DFT results

Formula, System, Functional, Remark, Result
C on O's site with added H near the interface of amorphous Al2O3 on β-Ga2O3(-201), "at a depth of 0.8 Å inside the β-Ga2O3, measured from interface 1", HSE06, one site in one model; a metastable level; the passivant doesn't stay bonded at the defect; this method missed its lab check, (+2/+1) CTL referenced to the VBM of β-Ga2O3 1.44 eV; (+1/0) CTL referenced to the VBM of β-Ga2O3 3.37 eV
H_i near the interface between amorphous SiO2 and β-Ga2O3(-201), "0.1 Å into the β-Ga2O3 from interface 2, bonded to 1 O at charge +1, bonded to 1 Ga at charge -1", HSE06, "one site in one model; a metastable level; the H stays a proton, with its electrons on the stack's own atoms; its depth differs with its charge; this method missed its lab check", (0/-1) CTL referenced to the VBM of β-Ga2O3 2.83 eV; transition level below conduction band of β-Ga2O3 (0/-1) 1.36 eV; 0/-1 CTL referenced to the VBM of amorphous SiO2 3.19 eV; depth of the (0/-1) defect level below the conduction band edge of amorphous SiO2 4.28 eV